First-principles data

The (010) surface of Cu2AsSe2S in Cmc21 (3.7 Å film) was studied in DFT-HSE06 (remark: doubtful: it includes the strain energy of another functional's geometry), where its surface formation energy equals 0.1 J m-2.
orthorhombic ZrAuAl$_2$ in Cmcm was studied in AM05 (remark: doubtful: it includes the strain energy of another functional's geometry), where its formation energy from the elements equals -0.5 eV per atom.
Ba2TiSe4 in I4/mmm was studied in PET-OMat-S (machine-learned potential) (remark: without LO-TO splitting), where its highest-frequency Γ mode without LO–TO splitting equals 192 1/cm.
Within DFT (LDA), a (11-20)-oriented rhombohedral ordered InTe$_{0.5}$Se$_{0.5}$ surface in R-3m (6.4 Å thick film) is found to have a density of states within about 0.2 eV of the Fermi energy of 0.471 states/eV per atom.
A neutral Pt vacancy (4-fold site) in tetragonal CaPt$_2$AlSi in P4/nmm (vs. pure elements, 30 atoms/cell) was studied in r²SCAN+SOC (remark: doubtful: it includes the strain energy of another functional's geometry), where its energy of formation equals 1.8 eV.
Mo replacing Ta in orthorhombic TaIrSi in Pnma (site fraction 1/8) was studied in DFT-PBEsol, where its density of states within about 0.4 eV of the Fermi energy equals 0.376 states/eV per atom.
Within vdW-DF-C09, a (100) slab of Sc$_2$Au$_2$Zn$_3$ (≈9-Å-thick layer with the outermost Au substituted by Cu, indices in the ordered crystal's lattice basis) is found to have a density of states within about 0.2 eV of the Fermi energy of 0.723 states/eV per atom.
Within DFT-PBEsol, neutral Hf on the Ti site in hexagonal Hf$_3$Ti$_2$Sb$_3$ in P6$_3$/mcm (periodic cell with 32 atoms) is found to have a density of states within about 0.4 eV of the Fermi energy of 0.830 states/eV per atom.
A neutral La vacancy in La2IrPt3Ga4 in P-4m2 (30-atom cell, from the pure elements) was studied in DFT-PBEsol, where its energy of formation equals 4.4 eV.
Within DFT-HSE06, monoclinic Fe$_2$P$_2$O$_7$ (iron(II) diphosphate) in C2/m (remark: doubtful) is found to have a computed largest spacing between adjacent energy levels near the Fermi level of 3.720 eV.
tetragonal ScRh$_2$CoC in P4/mmm was studied in r²SCAN+SOC, where its density of states within about 0.4 eV of the Fermi energy equals 0.387 states/eV per atom.
Within SevenNet-0 (machine-learned potential), monoclinic HfNb$_5$C$_4$ in C2/m is found to have a formation energy from the elements of -0.6 eV per atom.
a (010)-oriented orthorhombic CuZn$_3$Ga surface in Cmcm (11.5 Å thick film) was studied in DFT (LDA) (remark: doubtful), where its density of states within about 0.2 eV of the Fermi energy equals 0.320 states/eV per atom.
SiSbS3 in R-3 was studied in rev-vdW-DF2, where its computed band gap E$_g$ equals 0.8 eV.
Within DFT-HSE06, Ca substituting for Zn (site 2 of 2) in Zn3Ta2O8 in C2/c (1 in 6) is found to have an a-axis length of 8.931 Å, a unit-cell edge length b of 8.620 Å, a c lattice constant of 9.468 Å, a mean dopant–neighbour distance over the 4 closest atoms of 2.239 Å and a ΔV$_{atom}$/V$_{atom}$ of 1.780 %.
Within DFT-r2SCAN, Cl replacing Se (site 1 of 2) in monoclinic Sc$_2$Se$_3$ (scandium sesquiselenide) in C2/m (site fraction 1/18) (remark: doubtful) is found to have a ΔE$_{sub}$ of -0.4 eV.